We ran r2SCAN+U on SrUO3 (space group Pnma) and found that its net magnetic moment is 0.40 μB per atom.
We ran r2SCAN+U on MnOF (space group P4₁2₁2) and found that its net magnetic moment is 1.33 μB per atom.
We ran r2SCAN on FeNiB (space group Ima2) and found that its net magnetic moment is 0.93 μB per atom.
We ran r2SCAN+U on MnSb₄O₆Cl₂ (space group P2₁2₁2₁) and found that its net magnetic moment is 0.19 μB per atom.
When V₂MoCo₉ (space group P4/mmm) is calculated with r2SCAN, the net magnetic moment is 0.39 μB per atom.
When Ba₂EuV₂O₈ (space group R3̄m) is calculated with r2SCAN, the net magnetic moment is 0.54 μB per atom.
We ran r2SCAN on Nb4Ru5Zn (space group P4/mmm) and found that its net magnetic moment is 0.09 μB per atom.
When K3NaZn2F9 (space group P-3m1) is calculated with r2SCAN, the net magnetic moment is 0.07 μB per atom.
We ran r2SCAN+U on CaMnGe2O7 (space group C2) and found that its net magnetic moment is 0.27 μB per atom.
We ran r2SCAN+U+rVV10 on RbFe₂AuI₈ (space group C2/m) and found that its net magnetic moment is 0.00 μB per atom.
When MnRuRhGe (space group F4̄3m) is calculated with r2SCAN, the net magnetic moment is 0.00 μB per atom.
We ran r2SCAN on BaAg₃F₁₂ (space group R3̄c) and found that its net magnetic moment is 0.06 μB per atom.